Simulation summary

compound; case; theory; remark; dopant solution energy (bixbyite Y2O3 consumed, monoclinic ZrO2 formed) [eV per Y]
a free-standing (001) film of 6 cation layers cut from antipolar orthorhombic (Pbca) ZrO2; indexed on a 10.1 × 5.3 × 5.1 Å cell, bare, doped with 2 Y for Zr and 1 O vacancy per 53 Å² cell, dopants in the outermost cation layer; one-shot HSE06 on r2SCAN+rVV10 orbitals and geometries; "not checked against measurements; includes a lasting rearrangement of the host"; -0.220